Formula; Case; Functional; Remark; Shortest bond length O-Ta [Å]; Longest bond length O-Ta [Å]; Bond length O-Hf (to the adsorbate) [Å]
amorphous Ta2O5 with 4.7 OH per nm²; "surface O atom (bonded to 2 Ta, and to Hf of the adsorbate; 1.9 Å below the adsorbate-free surface's top heavy atom) beside the adsorbed product of the step O-H* + O-Hf(NMe2)3* → (O)2Hf(NMe2)2* + HNMe2 (earlier: Hf(NMe2)4 binds at O-H and loses NMe2 as HNMe2), coverage 0.79 per nm²"; r2SCAN+rVV10; "one small patch, and a learned potential made the glass; the surface is metastable, as it has a lower form; the product may have lower forms"; 1.97; 2.11; 2.15